When the etch step (*O)2SiF2 + H2O(g) → (*O)SiF2(OH) + *OH (H2O breaking the Si-O back bond) on α-quartz SiO₂(0001) with 9.7 × 10¹⁴ F atoms/cm² (1.44 nm² surface cell) is calculated with HSE06-D3(BJ)//r2SCAN+rVV10 with a CCSD(T) cluster correction (remark: r2SCAN+rVV10 missed its lab check on barriers; a higher saddle may lie on the way), the intrinsic activation barrier (referenced to the adsorbed reactants) is 1.35 eV, the E(TS) − E(separated reactants) is 1.07 eV and the E_a (reverse) is 1.12 eV.

When the etch step (*Si)2SiCl2 → the surface without it + SiCl2(g) (SiCl2 leaving; once the site has reacted with 1 HCl) on Si(111), with one Cl on each top Si atom (1.15 nm² cell) is calculated with HSE06-D3(BJ)//r2SCAN+rVV10 (remark: r2SCAN+rVV10 missed its lab check on barriers; includes the strain of a crowded layer), the reaction barrier is 1.99 eV, the backward barrier from an intermediate is 0.18 eV and the effective barrier including desorption, defined as the largest rise from any state to a later state is 2.41 eV.